First-principles data

r2SCAN+U (U by linear response) gives Cs2V2HF5 (space group #38) (element: V) a band gap by r2SCAN with its own U alone of 5.82 eV.